According to r2SCAN+rVV10, the point defect Be<sub>Sb</sub> in stibnite Sb<sub>2</sub>S<sub>3</sub> (No. 62) (4c Wyckoff site, 6 S neighbors, mean distance 2.84 Å) has a closest beryllium–sulfur distance, charge state +1 of 2.09 Å, an off-centre displacement of the Be atom at charge +1 of 0.73 Å, a closest beryllium–sulfur distance, charge state -1 of 2.03 Å and an off-centre displacement of the Be atom at charge -1 of 1.12 Å.